First-principles data

HSE06 hybrid DFT gives a neutral selenium vacancy in Rb2SeF4Br2 (#139) (36-atom simulation cell, with respect to the elemental phases) (remark: doubtful) a formation energy of 3.51 eV.
r2SCAN+rVV10 predicts that Mg2PdAu8 (#12) has a density of states within about 0.4 eV of the Fermi level of 0.264 states/eV per atom.
r2SCAN meta-GGA gives lead substituting for thallium in MgTl2CoF6 (#225) (1/6 substitution) (remark: doubtful: the run may have ended in a false, metastable or unconverged electronic or spin state) a substitution energy of -0.45 eV.
HSE06 hybrid DFT predicts that the (100) surface of Al3AsSb2 (I-4m2) (8.5 Å film) has a calculated band gap of 1.32 eV.
r2SCAN meta-GGA predicts that ScCu3Ag2 (#160) (remark: doubtful: the cell and its end members may not have kept one structure) has an energy of mixing from ScCu5 and ScAg5 in the F-43m structure of -17.45 meV/atom.
PBEsol+DMFT predicts that a (110)-oriented Co2CuAl3 surface (#123) (4.0-Å-thick slab) has a calculated band gap of 0.00 eV.
HSE06 hybrid DFT predicts that Ti3Ge (#63) has a calculated band gap of 0.00 eV.
r2SCAN meta-GGA gives a (110)-oriented Rb2TcBr2I4 surface (#12) (12.3-Å-thick slab) a work function of 5.41 eV.
HSE06 hybrid DFT gives a neutral niobium-on-scandium antisite (site 2 of 2) in Sc3TaNb2C6 (#12) (36-atom simulation cell, with respect to the elemental phases) (remark: doubtful: it includes the strain energy of another functional's geometry) a formation energy of -0.36 eV.
TASK gives a (010)-oriented SrBiO2Br surface (#11) (8.5-Å-thick slab) an ionization energy of 5.85 eV.
HSE06 hybrid DFT predicts that a (100)-oriented WPd3 surface (#59) (9.0-Å-thick slab) has a work function of 5.09 eV.
r2SCAN meta-GGA gives Hf7Zr3 (Immm) a volume of 22.5 Å³/atom.